Compound, Case, Theory, Remark, "Eth (thermochemical, 0 K) [eV]"
gas-phase DEA channel Ru(C2H4)(CO)2 + e⁻ → Ru(CO)2⁻ + C2H4, -, B2GP-PLYP-D3(BJ)//ωB97X-D3(BJ), not checked against measurements, 0.27
the gas-phase dissociative electron attachment e⁻ + PdCl → Pd + Cl⁻, -, PBE0-D3(BJ)//ωB97X-D3(BJ), not checked against measurements, -0.54
the gas-phase dissociative ionization e⁻ + SiH3(OAc) → SiH3⁺ + OAc + 2 e⁻, -, PBE0-D3(BJ)//ωB97X-D3(BJ), not checked against measurements, 12.78
gas-phase reaction e + SnClI → SnCl + I⁺ + 2e, -, r2SCAN-D4//ωB97X-D3(BJ), not checked against measurements, 13.14
the gas-phase dissociative electron attachment e⁻ + SiFClI2 → SiClI2 + F⁻, -, CCSD(T)//ωB97X-D3(BJ), not checked against measurements, 2.99
gas-phase dissociative ionization e⁻ + HfCl2(OiPr) → HfCl(OiPr) + Cl⁺ + 2 e⁻, -, B2GP-PLYP-D3(BJ)//ωB97X-D3(BJ), not checked against measurements; the spin-orbit correction may lower a closed shell slightly too much, 17.99
gas-phase dissociative electron attachment e⁻ + BH2(OiPr) → BH2 + OiPr⁻, -, B2GP-PLYP-D3(BJ)//ωB97X-D3(BJ), not checked against measurements, 4.26
gas-phase electron-impact dissociative ionization Zn(NH2) + e⁻ → NH2⁺ + Zn + 2e⁻, -, ωB97M-V//ωB97X-D3(BJ), not checked against measurements, 12.12
"dissociative (e,2e) ionization of gas-phase Ti(SH)4 to SH⁺ and neutral Ti(SH)3", -, r2SCAN-D4//ωB97X-D3(BJ), not checked against measurements, 13.62
the gas-phase dissociative ionization e⁻ + SnCl4(thf) → SnCl3(thf) + Cl⁺ + 2 e⁻, thf: tetrahydrofuran, B2GP-PLYP-D3(BJ)//ωB97X-D3(BJ), not checked against measurements, 16.28
gas-phase dissociative electron attachment e⁻ + Ru(acac) → Ru + acac⁻, acac: acetylacetonato, r2SCAN-D4//ωB97X-D3(BJ), not checked against measurements; a ground state's spin is unsure; an atom's spin-orbit lowering may be too small, 0.70
gas-phase ion-pair formation e⁻ + Mo(CO)4(CNMe) → Mo(CO)3(CNMe)⁻ + CO⁺ + e⁻, CNMe: methyl isocyanide, PBE0-D3(BJ)//ωB97X-D3(BJ), not checked against measurements, 14.41
gas-phase dissociative electron attachment e⁻ + SiH2(tBu) → SiH2⁻ + tBu, -, CCSD(T)//ωB97X-D3(BJ), not checked against measurements, 1.30
the gas-phase dissociative electron attachment e⁻ + GaCl2I → GaClI⁻ + Cl, -, B2GP-PLYP-D3(BJ)//ωB97X-D3(BJ), not checked against measurements, 0.94
the gas-phase ion-pair formation e⁻ + Si(SiH3) → Si⁺ + SiH3⁻ + e⁻, -, CCSD(T)//ωB97X-D3(BJ), not checked against measurements, 9.21
the gas-phase ion-pair formation e⁻ + HfCl4(C2H4) → HfCl4⁻ + C2H4⁺ + e⁻, -, B2GP-PLYP-D3(BJ)//ωB97X-D3(BJ), not checked against measurements, 9.44
gas-phase reaction e + InH2F → InH2 + F⁺ + 2e, -, CCSD(T)//ωB97X-D3(BJ), not checked against measurements, 22.45
the gas-phase dissociative electron attachment e⁻ + Al(CF3)Cl → AlCl⁻ + CF3, -, B2GP-PLYP-D3(BJ)//ωB97X-D3(BJ), not checked against measurements, 1.16
the gas-phase dissociative ionization e⁻ + IrO2(OH)2 → IrO2(OH)⁺ + OH + 2 e⁻, -, PBE0-D3(BJ)//ωB97X-D3(BJ), not checked against measurements, 11.94
the gas-phase dissociative ionization e⁻ + WCp(NO) → W(NO)⁺ + Cp + 2 e⁻, -, r2SCAN-D4//ωB97X-D3(BJ), not checked against measurements; a ground state's spin is unsure, 12.27
the gas-phase dissociative electron attachment e⁻ + CH3CO → CH2=C=O + H⁻, parent molecule: acetyl radical, CCSD(T)//ωB97X-D3(BJ), not checked against measurements, 1.08
gas-phase ion-pair formation e⁻ + Ta(NtBu)(OH) → Ta(OH)⁻ + NtBu⁺ (rearranged) + e⁻, -, B2GP-PLYP-D3(BJ)//ωB97X-D3(BJ), not checked against measurements, 11.98
gas-phase electron-impact dissociative ionization e + ZrCl4(PH3) → ZrCl3(PH3)⁺ + Cl + 2e, -, ωB97M-V//ωB97X-D3(BJ), not checked against measurements, 11.17
gas-phase dissociative ionization e⁻ + BHEt → BEt + H⁺ + 2 e⁻, -, r2SCAN-D4//ωB97X-D3(BJ), not checked against measurements, 17.13